Calculated properties

Compound	Space group	System	Method	Remark	⁹¹Zr isotropic hyperfine coupling constant [MHz]
monoclinic ZrO2	P21/c	F on O's site, charge 0, spin 1/2, on the O site with 3 Zr at a mean 2.09 Å, about C1 symmetry, nucleus: Zr with 7 O at 2.06 to 2.25 Å, 3.41 Å from the atom with the most spin	r2SCAN on HSE06 geometries	hardly checked against measurements for such a metal; much of the isotropic part may be the PAW potential's error; the isotropic part is numerically unsure by about 3 MHz; the orbital term is left out, and may be large; the isotropic part lacks core polarization; in a test radical the isotropic part was over 25% off the all-electron value	-3.26